[r²SCAN] amorphous Al2O3 with one added In atom, total charge +1, sample mean over the set of cells (remark: a learned potential made the glass): E_strain(IS) of the amorphous host, migration = 1.23 eV
[r²SCAN] an extra Ga atom in organosilicate glass (SiCOH) with one methyl group to each Si, charge +1, mean over cells (remark: the glass is a bond-switching model): strain energy of the glass at the transition state of migration = 0.67 eV